With LAK on r2SCAN geometries, we obtain for a Ga atom (bonded to 4 O at 1.82 to 1.89 Å) (the lower in coupling of 2 such) in reduced-density amorphous InGaZnO4 (ρ = 5.24 g cm⁻³) (quenched, defect-free, sample ID 4) (remark: such values missed their lab check; a learned potential made the glass) a ⁷¹Ga NMR quadrupolar coupling parameter C_Q of 12.5 MHz.
With RPBE-D3//r2SCAN+rVV10, we obtain for SF4 on OH/H-terminated Si(100)-(2×1), one of each per dimer, with the OH groups all on one side of the dimer row (intact molecule, surface coverage 0.85 nm^-2) (remark: not checked against measurements; at best metastable, as a reacted form is lower in r2SCAN+rVV10) an adsorption energy, defined as E(adsorbate/surface) − E(surface) − E(free adsorbate) of -0.37 eV.
With LAK, we obtain for B1 scandium monosulfide (crystal structure from r2SCAN) a ρ₀λ product (constant mean free path approximation) of 8.62 ×10⁻¹⁶ Ω m².
Calculations on gaseous YCl3(CO)⁺ (doublet, cation of: carbonyltrichloroyttrium) with ωB97X-D3(BJ) yield a min. Y-Cl distance (centre to ligand) of 2.364 Å, a largest Y–Cl separation between centre and ligand of 2.518 Å, an Y–C separation of 2.681 Å, a smallest C–Y–Cl bond angle of 105 degrees, a largest C–Y–Cl bond angle of 120 degrees and a smallest ∠(Cl–Y–Cl) of 63 degrees.
With HSE06//r2SCAN+rVV10, we obtain for a rearranged form of fluorinated wurtzite ZnO(10-10), with F, after replacing 2.2 O per nm² by 2 F each (1.34 nm² cell) (remark: a rebuilt layer, which a real surface needn't reach) a ΔV_vac relative to the unmodified surface, referenced to the bulk-like potential in the slab interior of 0.14 eV.
Calculations on the reaction Hf-O + NH3 → Hf-NH2 + H-O of one molecule with one Hf-O bond in HfSiO4 in the amorphous state (mean value for 3 representative bonds) with r2SCAN on r2SCAN+rVV10 geometries (remark: the same calculation in r2SCAN+rVV10 missed its lab check on reaction energies; a learned potential made the glass; the search is unsure in glasses with a metal; at some sites the attacked bond doesn't fully break) yield a ΔE_rxn (vs. free molecule + empty glass, negative = favourable) of 1.09 eV.
Calculations on a free-standing (110) film of 5 cation layers cut from monoclinic (P21/c) Hf0.5Zr0.5O2 (Hf and Zr in alternate planes, bare) with HSE06 on r2SCAN+rVV10 geometries (remark: this method missed its lab check; the k-mesh can miss a band edge) yield an ionisation potential from the bulk valence band maximum at the higher-vacuum-level face of 6.91 eV and an E_vac − E_VBM(bulk) on the side with the lower vacuum level of 6.82 eV.
Calculations on one impact of a neutral 25 eV Ar atom on rearranged form of amorphous Si3N4 with NH2 and NH (incident along the normal, on a line that passes 1.12 Å from N 4.2 Å below the top and 0.41 Å from Si 5.2 Å below the top, slab at 0 K) with r2SCAN molecular dynamics (remark: the total energy wasn't well conserved; one trajectory, not a mean; a learned potential made the glass) yield a maximum recoil energy E_r,max of Si slab atoms of 1.58 eV, a maximum recoil energy E_r,max of N slab atoms of 5.10 eV and a maximum recoil energy E_r,max of H slab atoms of 0.24 eV.
Calculations on a free-standing (110)-cut slab of CaF₂-type CeO2 (Fm-3m) containing 8 cation planes (biaxial strain ε = -2%, bare surfaces) with r2SCAN+rVV10 (remark: not checked against measurements) yield a distance between cation planes 1 and 2, counting inward from the surface (average of top and bottom faces) of 1.730 Å, a distance between cation planes 2 and 3, counting inward from the surface (average of top and bottom faces) of 2.066 Å, a distance between cation planes 3 and 4, counting inward from the surface (average of top and bottom faces) of 1.914 Å and a distance between cation planes 4 and 5, counting inward from the surface (average of top and bottom faces) of 1.992 Å.
Calculations on HfO2:Ti (Pca2₁, Ti on 3.12% of cation sites) (stress-free, one Hf31TiO64 SQS, homogeneous ferroelectric reversal along the tetragonal-mediated path) with r²SCAN (remark: the same calculation in r2SCAN+rVV10 missed its lab check; real films switch at far lower fields) yield an intrinsic coercive field from the maximum slope of the switching path, forward of 17.7 MV/cm and an intrinsic E_c from the steepest slope of the path (backward) of 17.8 MV/cm.
With r2SCAN+rVV10, we obtain for HNMe2 adsorbed on bare TiN(100) (intact molecule, surface coverage 0.86 nm^-2) (remark: this method missed its lab check) an adsorption energy, defined as E(adsorbate/surface) − E(surface) − E(free adsorbate) of -1.15 eV.
With rev-vdW-DF2//r2SCAN+rVV10, we obtain for the reaction RuO4 → RuO3* + O* at a full inhibitor layer of diethyl sulfide (bound by Et2S → C4H9S* + ½ H2; 2.7 per nm²) on clean (111) surface of copper (simulation cell cross-section 1.48 nm²) (remark: not checked against measurements; the inhibitors move aside, over an unknown barrier) a reaction energy from the separated reactants to the adsorbed products of -2.06 eV.